Ti₃GeC(010) slab (Cmcm, No. 63), terminated by half a layer of Ge, with 2 Ti beneath / r2SCAN / surface energy γ 2.06 J m⁻²
SrCuScSe3 (P21/m), Mg on Sc's site, in the growth that favours it most / r²SCAN with HSE06 band edges (remark: further charges may be stable) / midgap formation energy -0.03 eV
Mg3HgO4 (Cmmm), Ni on Mg's site, site 2a at 0 0 0 / r²SCAN with HSE06 band edges / transition level ε(2+/1+) measured from the VBM 0.97 eV / transition level ε(2+/1+) measured down from the CBM 1.18 eV / transition level ε(1+/0) measured from the VBM 1.27 eV / donor ionization energy (1+/0) 0.87 eV
Al2O3 (Pna21), Be on Al's site, site 4a at 0.18 0.35 0.2, in the growth that favours it most / r²SCAN with HSE06 band edges (remark: further charges may be stable) / midgap formation energy -0.14 eV
PtSe₂ (platinum diselenide) (R3̄m, No. 166), (0001) facet, Se-terminated, with Pt, Se and Se beneath, from the bulk band edges / r²SCAN+rVV10 / conduction band minimum below the vacuum level 4.89 eV
Cu6Zn3Sn3Se4S8 (Cm), Li on Zn's site, site 2a at 0.84 0 0.17, in the growth that favours it most / r²SCAN with HSE06 band edges / midgap formation energy 0.13 eV
Zn4V2O9 (P21), Li on Zn's site, site 2a at 0.26 0.38 0.74 / r²SCAN with HSE06 band edges / no. of unpaired electrons for defect charge +1 0.00 / no. of unpaired electrons for defect charge 0 1 / no. of unpaired electrons for defect charge -1 0.00
Sr₃Si₄P₆(101̄) slab (P2₁/m, No. 11), SrSi-terminated, with 2 P beneath / r2SCAN / Si surface-atom displacement along the outward normal, referenced to the slab center -0.66 Å / Sr surface-atom displacement along the outward normal, referenced to the slab center -0.59 Å
BiTeI (bismuth telluroiodide) (P2₁/m, No. 11), Teᵢ / r²SCAN+rVV10 with HSE06 band edges (remark: further charges may be stable) / transition level ε(1+/0) measured from the VBM 0.65 eV / donor ionization energy (1+/0) 1.08 eV / transition level ε(0/2-) measured from the VBM 1.64 eV / transition level ε(0/2-) measured down from the CBM 0.08 eV
SbAs₃Se₆(102̄) slab (P2₁/m, No. 11), Se-terminated, with Sb beneath / r²SCAN+rVV10 / calculated surface electronic gap 0.63 eV
C₈H₄O₄Sn(101̄) slab (C2, No. 5), O-terminated, with HO beneath, from the bulk band edges / r²SCAN+rVV10 / conduction band minimum below the vacuum level 3.82 eV
MgSnF₆ (magnesium hexafluorostannate) (R3̄, No. 148), (101̄4) facet, terminated by half a layer of F, with half a layer of F and MgSnF₂ beneath, from the bulk band edges / r2SCAN / conduction band minimum below the vacuum level 5.10 eV
CsSb(PO₄)₂(101̄0) slab (P3̄, No. 147), terminated by O (out of PO₂), with PO (out of PO₂) and O beneath, from the bulk band edges / HSE06 / conduction band minimum below the vacuum level 4.03 eV
LiSr4B3N6 (Im-3m), (211) surface, ending in half a plane of N over half a plane of Sr2B2, N, half a plane of N and LiSr2B, from the bulk band edges / HSE06 / E_vac − E_VBM 4.49 eV
Ni₇Si₈(101̄) slab (P2/m, No. 10), Ni-terminated, with Ni₂Si₂ beneath and, on the other side, Ni₂Si₂-terminated, with 2 Si beneath / r2SCAN / mean surface excess energy per unit area 1.82 J m⁻² / mean surface stress (f_xx + f_yy)/2 (tension positive) 0.7 N/m
Sr₆ZrO₈ (Fm3̄m, No. 225), La_Sr, at the defect's most favorable μ limit / r²SCAN with HSE06 band edges (remark: further charges may be stable) / midgap formation energy -1.44 eV
VSbO₅(100) slab (C2/c, No. 15), O-terminated, with O and VSbO beneath / r2SCAN / surface energy γ 0.76 J m⁻²
triclinic CaGe₂O₅, Ca_Ge, Wyck. 1a, frac. coords. 0 0 0 / r²SCAN with HSE06 band edges / no. of unpaired electrons for defect charge -1 1 / no. of unpaired electrons for defect charge -2 0.00
Cu3NbSe2S2 (Cmm2), Tb at the Cu position, 4c position, (x, y, z) = (0.25, 0.25, 0.48), growth chemical potentials minimizing the defect's E_form / r²SCAN with HSE06 band edges (remark: further charges may be stable) / midgap formation energy 3.29 eV
H-type lanthanum disilicate (P1̄, No. 2), Hᵢ / r²SCAN with HSE06 band edges / transition level ε(1+/1-) measured from the VBM 4.21 eV / transition level ε(1+/1-) measured down from the CBM 2.63 eV
Ti₄TaN₄ (I4/m, No. 87) / r2SCAN / heat of formation -1.70 eV/atom
YScO3 (Ibca), (101) surface, ending in YO2 over O, from the bulk band edges / r2SCAN / E_vac − E_VBM 5.43 eV
epsilon-Cu₃Sn (Pmmn, No. 59), dilute-limit Ca incorporation / r2SCAN (remark: it replaces Sn; with a chemical potential of 0.0 eV for the replaced atom) / heat of solution ΔH_sol from the pure element 0.10 eV
cubic La2O3 (Ia-3), interstitial Li, in the growth that favours it most / r²SCAN with HSE06 band edges (remark: further charges may be stable) / midgap formation energy -1.18 eV